Computed values

Calculations on the etch step *Al + *OH + HBr(g) → *Al-Br + H2O(g) (HBr turning OH into H2O) on AlN(10-10) with coadsorbed OH (one on each surface Al) and H (one on each surface N) (computational cell spanning 0.93 nm² in the surface plane) with rev-vdW-DF2//r2SCAN+rVV10 (remark: not checked against measurements; the surface is metastable, as it has a lower form) yield an E(separated products) − E(separated reactants) of -0.17 eV, a reaction energy before product desorption (relative to isolated reactants) of -0.63 eV and an E_des of the gaseous product of 0.46 eV.
With r2SCAN+rVV10, we obtain for the reaction SiH3* + H* → SiH2* + H2(g) (elimination from an adsorbed fragment; the group's H leaves with the other site's H) at two neighbouring top atoms (C-SiH3 and C-H) on otherwise H-terminated 4H-SiC(000-1) (calculated in a cell of 0.98 square nanometers) a Δμz per cell at the TS relative to the surface before reaction (z along the outward normal) of 0.12 e Å and a change in outward dipole moment per cell from the pre-reaction to the post-reaction surface (any gaseous product removed) of 0.00 e Å.
With HSE06 on r2SCAN geometries, we obtain for an O atom (of a hydroxyl; neighbours In at 2.12 Å (which has 7 O), In at 2.18 Å (6 O); H at 0.992 Å; 0.99 Å from the defect) at interstitial H (charge +1; as a hydroxyl; nearest metals In at 2.4 Å, In at 2.8 Å, Zn at 2.8 Å, In at 2.8 Å and In at 2.9 Å) in amorphous In-Ga-Zn oxide (In:Ga:Zn = 3:1:1) (remark: such values missed their lab check; a learned potential made the glass; the sign means little, as η is near 1) a ¹⁷O quadrupolar coupling constant C_Q of -4.75 MHz and an asymmetry parameter of the nuclear quadrupole interaction of 0.92.
Calculations on a (101) superlattice of rutile TiO2 and HfO2 (1 and 1 cation planes in turn, stress-free, space group Pc, the ideal rutile cell's axes) with LDA (remark: not checked against measurements; undoped rutile TiO2 comes out much too soft) yield a mean Ti polar displacement ⟨ua⟩ of 0.108 angstrom, an average b-axis polar displacement of titanium atoms of 0.000 angstrom and an avg. Ti polar shift ∥ c of 0.059 angstrom.
Calculations on a C atom (in a molecule with no bond to the surface; bonded to H and 3 F) of intact adsorbed CHF3 on clean a-InGaZnO4 slab (θ = 0.86 nm⁻²) with r2SCAN ΔSCF on r2SCAN+rVV10 geometries (remark: not checked against measurements; one small patch, and a learned potential made the glass; less sure, as electrons probably drifted into a level that the hole pulls down) yield a C 1s core-level shift relative to C bonded to H and 3 F in gas-phase CHF3 of -0.74 eV and a final-state (screening) part of the C 1s shift (relative to C bonded to H and 3 F in gaseous CHF3) of -1.54 eV.
With rev-vdW-DF2//r2SCAN+rVV10, we obtain for B2H6 at the CH3-terminated Si(111) surface, one CH3 per topmost Si (adsorbed without dissociation, 0.87/nm²) (remark: not checked against measurements) an energy of adsorption, negative when adsorption is favorable of -0.18 eV.
With BEEF-vdW on rescaled rev-vdW-DF2 geometries, we obtain for subsurface interstitial H under the Rh(110) surface (1.6 H atoms/nm², most stable site up to 2.15 Å deep) (remark: the same calculation in rev-vdW-DF2 missed its lab check on pure metals) an absorption energy of H relative to ½ H2(g) (negative = exothermic) of 0.42 eV and an energy with respect to surface-adsorbed H of 0.63 eV.
With r2SCAN-D4//ωB97X-D3(BJ), we obtain for the gas-phase dissociative ionization e⁻ + Ga(tBu)2 → Ga(tBu)⁺ + tBu + 2 e⁻ (remark: not checked against measurements) a thermochemical threshold Eth(0 K) of 7.60 eV.